According to r2SCAN ΔSCF on HSE06 geometries, an O atom (bonded to 2 Si at 1.59 to 1.61 Å with an angle of 138°; 4.2 Å from the defect's centre; 3.0 Å into the amorphous SiO2 from the interface at the Si face (0001) of 4H-SiC) at interstitial H (charge +1; 1.4 Å into the amorphous SiO2 from the interface at the Si face (0001) of 4H-SiC) in a stack of nitrogen-containing SiO2 on the ±(0001) surfaces of 4H-SiC (remark: atoms' shifts narrowly missed their lab check; one small model of the interface) has an O 1s binding energy shift with respect to the same atom without the defect of 0.40 eV.
According to HSE06 ΔSCF, an O atom (bonded to 2 Zr at 2.12 to 2.29 Å and 2 Hf at 2.16 to 2.18 Å; 2.5 Å from the defect's centre; 5.2 Å into the orthorhombic Hf0.5Zr0.5O2 from the interface) at an O vacancy (charge 0; 4.5 Å into the orthorhombic Hf0.5Zr0.5O2 from the interface) in a stack of orthorhombic Hf0.5Zr0.5O2(100)/amorphous SiO2 stack (remark: atoms' shifts narrowly missed their lab check; one small model of the interface; the alloy is an ordered stand-in) has a ΔEB(O 1s) relative to the mean defect-free o-Hf0.5Zr0.5O2 line of 0.39 eV.
According to PBEsol ΔSCF on r2SCAN+rVV10 geometries, an O atom (in C2H5O; bonded to C, and to Sn of the surface; accepting 2 H bonds from O) of the adsorbed product of the step OH* + EtOH → OEt* + H2O on hydroxylated rutile SnO2(110), with 4.7 terminal OH and 4.7 bridging OH per nm² (coverage 0.78 per nm²) (remark: not checked against measurements; the product may have lower forms) has a core-level O 1s binding-energy shift relative to O bonded to H and C in gaseous EtOH of -2.60 eV.
At the LAK ΔSCF on r2SCAN geometries level, an O atom (of a hydroxyl; neighbours Ga at 1.88 Å (which has 4 O), Ga at 2.04 Å (3 O); H at 0.972 Å; 0.97 Å from the defect) at interstitial H (charge -1; as a hydroxyl; nearest metals Ga at 2.4 Å, Ga at 2.5 Å, In at 3.1 Å, Ga at 3.3 Å and Ga at 3.3 Å) in amorphous InGaZnO_x (In/Ga/Zn molar ratio 1/2/1) (remark: a learned potential made the glass; metals trap two of the electrons, and in HSE06 such forms are almost never as stable as charge +1; includes a lasting rearrangement of the glass; without the cell's charged background, about 0.2 eV higher per unit of positive charge) shows a core-electron binding energy shift ΔCEBE of O 1s from the O mean in the defect-free film of 1.98 eV.
According to HSE06 ΔSCF on r2SCAN geometries, the O atom (of those within 4 Å) whose 1s level changes most at an O vacancy holding one H (charge +1) in amorphous InGaZnO_x (In/Ga/Zn molar ratio 1/3/6) (remark: not checked against measurements; a learned potential made the glass; without the cell's charged background, about 0.2 eV higher per unit of positive charge; some sites include a lasting rearrangement of the glass) has an O 1s ⟨ΔEb⟩ over the 3 sites with bonds to 1 In, 1 Ga and 2 Zn (zero at the mean O binding energy of the film without defects) of 0.45 eV.
According to LAK ΔSCF on r2SCAN geometries, an O atom (bonded to 3 Al at 1.80 to 1.82 Å; 5.2 Å from the defect's centre; 3.8 Å into the amorphous Al2O3 from the electrode's outer plane) at an O vacancy (2.0 Å into the amorphous Al2O3 from the electrode's outer plane) in a stack of TaN(001)/a-Al2O3/TaN(001) stack with 4.8 extra O atoms per nm² (remark: atoms' shifts narrowly missed their lab check; one small model of the interface; the stack has a lower, rebuilt form; includes a wider rearrangement of the stack; the shift's zero is unsure by a few tenths of an eV) has an O 1s BE shift (reference: mean peak position in defect-free amorphous Al2O3, 3–5.5 Å from the metal) of 0.43 eV.
At the HSE06 ΔSCF on r2SCAN geometries level, an O atom (of a hydroxyl; neighbours Zn at 2.09 Å (which has 4 O), In at 2.19 Å (5 O), In at 2.28 Å (5 O); H at 1.016 Å; 1.02 Å from the defect) at interstitial H (charge -1; as a hydroxyl; nearest metals Zn at 2.5 Å, In at 2.7 Å, In at 2.9 Å, In at 2.9 Å and In at 3.1 Å) in amorphous indium zinc oxide with an atomic In:Zn ratio of 5:1 (remark: a learned potential made the glass; it may ionize in a larger cell; metals trap two of the electrons, and in HSE06 such forms are almost never as stable as charge +1; includes a lasting rearrangement of the glass; without the cell's charged background, about 0.2 eV higher per unit of positive charge) shows a core-electron binding energy shift ΔCEBE of O 1s from the O mean in the defect-free film of 0.90 eV.
According to PBEsol ΔSCF on r2SCAN geometries, Sr on the Hf site complexed with the O vacancy (Sr_Hf–V_O) in ordered Hf0.5Zr0.5O2 (Pc) (polar orthorhombic phase, Hf and Zr in alternate (001) planes, charge 0, on the O site with 2 Hf at 2.04 to 2.13 Å and 1 Zr at 2.17 Å, atom: O with 2 Zr at 2.09 to 2.21 Å, 1 Hf at 2.12 Å and 1 Sr at 2.51 Å, 2.5 Å from the defect) (remark: such values missed their lab check) has an O 1s binding energy shift with respect to the corresponding site in the pristine bulk of -0.55 eV and a ΔEB(O 1s) relative to the perfect-crystal O site average of -0.32 eV.
According to HSE06 ΔSCF on r2SCAN+rVV10 geometries, a surface O atom (bonded to H and 2 La, and to Ti of the adsorbate; 0.1 Å above the adsorbate-free surface's top heavy atom) beside the adsorbed product of the step O-H* + Ti(NMe2)4 → O-Ti(NMe2)3* + HNMe2 on hydroxylated hexagonal La2O3(0001), with 10.0 OH per nm² (coverage 0.83 per nm²) (remark: its lab check passed, but had no case like this; one of several forms of this termination; the surface is metastable, as it has a lower form; the substrate's O line converged slowly; the product may have lower forms; a little less sure, as it converged slowly) has an O 1s binding energy shift relative to the substrate peak of 2.55 eV.
According to PBEsol ΔSCF on r2SCAN+rVV10 geometries, an O atom (bonded to H and C, and to Hf of the surface; donating an H bond to O) of intact adsorbed tBuOH on HfO2(-111) (monoclinic, hydroxylated, 2.3 terminal OH nm⁻² + 2.3 bridging OH nm⁻²) (coverage 0.76 per nm²) (remark: not checked against measurements) has a core-level O 1s binding-energy shift (relative to O bonded to H and C in gaseous tBuOH) of -0.86 eV.
At the PBEsol ΔSCF on r2SCAN geometries level, In on Sn's site next to In on Sn's site in α-SnO (P4/nmm) (charge 0, atom: O with 3 Sn at 2.18 to 2.20 Å and 1 In at 2.30 Å, 2.3 Å from the defect) (remark: such values missed their lab check; less sure, as charge may have moved towards the hole) shows an O 1s core-level binding energy shift from the defect-free crystal of -0.11 eV.
According to HSE06 ΔSCF on r2SCAN geometries, an O atom (neighbours Zn at 1.94 Å (which has 3 O), Zn at 2.10 Å (4 O), In at 2.11 Å (5 O), In at 2.12 Å (5 O); 3.13 Å from the defect) at an O vacancy holding one H (charge +1; as H on metal; the missing O was bonded to 3 In and 1 Zn; nearest metals In at 2.1 Å, In at 2.2 Å, Zn at 2.6 Å, In at 2.7 Å and Zn at 2.9 Å) in amorphous InGaZnO_x (In/Ga/Zn molar ratio 3/1/1) (remark: not checked against measurements; a learned potential made the glass; without the cell's charged background, about 0.2 eV higher per unit of positive charge) has a core-electron binding energy shift ΔCEBE of O 1s from the O mean in the defect-free film of 0.51 eV.